## indium oxychloride in Pmmn, orthorhombic
vdW-DF-cx results
formation energy: -1.50 eV/atom

## dicobalt phosphide in Pnma, orthorhombic
r²SCAN results
formation energy: -0.41 eV/atom
experiment: formation enthalpy -196 kJ/mol (298 K)

## SrBi₂O₆ in P3̄1m, trigonal
r²SCAN results
formation energy: -1.49 eV/atom

## Nb₅Ge₃ in I4/mcm, tetragonal
r²SCAN results
formation energy: -0.54 eV/atom

## Be₄GaSbTe₄ in Imm2, orthorhombic
r2SCAN+rVV10 results
formation energy: -0.37 eV/atom

## Nb₂Bi₂N in P3̄m1, trigonal
r²SCAN results
formation energy: -0.47 eV/atom

## beryllium molybdate in I4̄, tetragonal
r²SCAN results
formation energy: -2.36 eV/atom

## Ta₃BeB₅ in Amm2, orthorhombic
r²SCAN results
formation energy: -0.72 eV/atom